Simulation summary

## Cu in Fm-3m, Mn-Ru pair (Mn on Cu's site and Ru on Cu's site), 108-site supercell
RPBE on rescaled r2SCAN geometries results
remark: not checked against measurements; only an order of magnitude, with no vibrational entropy
log10 of the equilibrium association constant K = [XY]/([X][Y]) in dilute solution at 100 °C (pair and free-solute concentrations per host atom): 4.4
log10 of the equilibrium association constant K = [XY]/([X][Y]) in dilute solution at 400 °C (pair and free-solute concentrations per host atom): 3.0

## Ta$_4$N$_5$ in I4/m, $\mathrm{Sb_{N}}$ defect, most favorable crystallographically distinct site
RPBE on r2SCAN geometries results
remark: not checked against measurements
heat of solution of antimony (references: bulk Sb, N$_2$): 7.09 eV

## otherwise H-covered Si(001)-2×1, band of the symmetric C-H stretch of CH3 bonded to Si (one mode per cell) at the reacting site after the step SiH3CH3(g) → SiH3* + CH3* (at the two atoms of one dimer (bare Si and bare Ge)), 2.4 nm² cell
PBEsol results
remark: not checked against measurements; the product may have lower forms; rough, from few k-points
IR intensity per cell summed over both in-plane directions: 0.1 km/mol

## NH$_2$/NH-terminated β-Si$_3$N$_4$(0001) (6.0 and 6.0 nm⁻², respectively), reaction Ta-N-H* + AlMe3 → Ta-N-AlMe2* + CH4 (next cycle's ligand exchange; following N-H* + TaCl5 → N-TaCl4* + HCl and then N-TaCl4* + NH3 → N-TaCl3(NH2)* + HCl and then N-TaCl3(NH2)* + NH3 → N-TaCl2(NH2)2* + HCl and then N-TaCl2(NH2)2* + NH3 → N-TaCl(NH2)3* + HCl and then N-TaCl(NH2)3* + NH3 → N-Ta(NH2)4* + HCl; the grafted Ta is bonded to one NH of the surface), computational cell spanning 1.50 nm^2
r2SCAN+rVV10 results
remark: not checked against measurements
reactant adsorption energy (negative if bound): -1.74 eV
ΔE from infinitely separated reactants to infinitely separated products: -2.32 eV
net energy change from isolated reactants to isolated products at the most favorable site examined: -2.44 eV
pre-desorption reaction energy E$_{rxn}$ (vs. separated reactants): -2.43 eV
ΔE for desorption of the volatile product: 0.10 eV

## initially bare monoclinic HfO2(-111), then modified (O replaced by 2 Br: 3.1 per nm²), recoil ejection of HfBr from the surface, kick along the outward normal to the group HfBr as a whole with ligands that it shared with its neighbours, which has 4 Hf-O, 1 Hf-Br and 1 Br-Hf bonds to the surface and whose Hf lies 2.50 Å below the highest atom, 1.31 nm² cell at 0 K
r2SCAN molecular dynamics results
remark: not checked against measurements; may be off, as the trajectory didn't conserve energy well; it probably has to squeeze past another atom; the threshold for a recoil of one of its atoms alone could be quite different
critical recoil energy for the Hf to be ejected as HfBrO$_2$: 26.4 eV

## SiClOCH3 adsorbed on Si-terminated HfSi(210) (axes b < c < a)
rev-vdW-DF2 results
remark: this method missed its lab check
formation energy, gas references CH$_4$, H$_2$O, SiH$_4$, HCl and H$_2$: -1.75 eV

## amorphous InGaZnO$_4$ slab bearing 6.9 OH per square nanometer of surface, band of the Ga-O stretch of OH bonded to Ga (2 modes per cell) at the reacting site after the step O-GaMe2* + H2O → O-GaMe(OH)* + CH4 (earlier: GaMe3 binds at O-H and loses Me as CH4), slab model with a cell area of 1.2 nm²
PBEsol results
remark: not checked against measurements; one small patch, and a learned potential made the glass; the product may have lower forms
infrared intensity per cell for polarization perpendicular to the surface: 12 km/mol

## β-silicon carbide, $\mathrm{Co_{C}}$ defect, defect charge +2, 1 unpaired spin, Co shifted off its lattice site, akin to an interstitial-vacancy complex, no phonon scattering by electrons or holes
HSE06 (partly with r2SCAN force constants) + T-matrix and Boltzmann transport results
remark: the same calculation in r2SCAN missed its lab check on dopants that give free carriers; the defect's scattering is probably a little low; leaves out scattering by the defect's spin or reorientation; may not be converged in the phonon mesh; rough, as it's largely extrapolated to long waves; from a small supercell, whose images affect the defect strongly; rough, as a distortion around the defect is nearly unstable
κ$_{lat}$(300 K) at a defect concentration of 1×10²¹ cm⁻³: 43.7 W m-1 K-1

## C$_2$H$_4$* on rutile SnO$_2$(110) fluorinated with 4.7 on-top and 4.7 bridging F per nm², coverage 0.78 × 10¹⁴ cm⁻², molecular state
r2SCAN+rVV10 results
min. nonbonded d(C···Sn), C in adsorbate, Sn in surface: 3.66 Å
maximum adsorption-induced C–C bond length change: 0.013 Å
largest change in C-H bond length on adsorption: 0.001 Å

## Re (rhenium) in P6$_3$/mmc, free-standing (10$\bar{1}$0) slab, 1.91 nm thick,, 16-atomic-layer slab, Re termination on both sides, each cut 0.80 Å above the adjacent layer, 300 K, current ∥ [1$\bar{2}$10]
RPBE on rescaled r2SCAN geometries results
remark: not checked against measurements
ballistic electrical conductance per unit width with a rigid -0.2 eV shift of the Fermi level: 26.1 G₀/nm
ballistic electrical conductance per unit width with a rigid -0.1 eV shift of the Fermi level: 25.9 G₀/nm
ballistic electrical conductance per unit width with a rigid +0.1 eV shift of the Fermi level: 25.4 G₀/nm
ballistic electrical conductance per unit width with a rigid +0.2 eV shift of the Fermi level: 25.8 G₀/nm

## GaAs (110) surface, otherwise clean, reaction H* + H* → H2(g) (recombinative desorption) at two bonded surface atoms (In-H and As-H), 1.35 nm² simulation cell
transition-state theory on rev-vdW-DF2//r2SCAN+rVV10 results
remark: r2SCAN+rVV10 missed its lab check on barriers; a higher saddle may lie on the way
log10[k(400 °C)/s⁻¹]: 3.6
log10[k(550 °C)/s⁻¹]: 5.4
log10[k(700 °C)/s⁻¹]: 6.6

## a regular O atom near the interface of SiO2 on 4H-SiC(1-100), 2.0 Å into the amorphous SiO2 from interface 1, total charge +1, reaction: among the atoms of H in a bond of the channel, a step that breaks C-H and forms O-H
HSE06 results
remark: one path at one site in one model; a more direct path may be much lower; not checked against measurements
activation energy of the forward reaction: 1.69 eV

## periclase (magnesia), $\mathrm{N_{O}}$-$\mathrm{H_{i}}$ pair, charge +1, Cs but nearly C3v symmetry, atom: the defect's H, with 1 N and 3 Mg as neighbours
r²SCAN results
d(H···O) in N–H···O (nearest facing acceptor): 2.17 Å
R(N···O) to the nearest acceptor faced by the N–H group: 2.93 Å
angle at H between the donor N and the nearest acceptor (O) that the N-H group faces: 130 degrees

## H_O-doped cubic SrTiO$_3$ (Pm-3m) at 2.08% O-site occupancy (1.0×10^21 cm^-3), periodic neutral impurities, r2SCAN lattice of the undoped host, spin-orbit coupling neglected
TASK on r2SCAN geometries results
remark: the same calculation in HSE06 missed its lab check
computed change in the gap between the host-like VBM and CBM on doping: 0.162 eV

## GeSe (amorphous), reaction Ge-Ge + NH3 → Ge-NH2 + H-Ge of one molecule with one Ge-Ge bond, at one 2.5 Å bond picked for a low transition state and for a low product, with the attacked Ge bonded to 3 Se and 1 Ge, and the leaving Ge to 4 Ge at angles of 82°, 107° and 112° to the bond
r2SCAN+rVV10 results
remark: this method missed its lab check on reaction energies; a learned potential made the glass
overall reaction energy from the free gas molecule and guest-free glass to the product (negative if downhill): 0.38 eV

## Ge impurity at the (11$\bar{2}$4) symmetric tilt boundary with [1$\bar{1}$00] tilt axis in hexagonal close-packed Ru, Ru substitutional site, 1.8 Å off the boundary plane, 1 solute/0.65 nm²
r²SCAN results
remark: this method missed its lab check
solute binding energy relative to a substitutional site in bulk Ru, negative if bound: -0.26 eV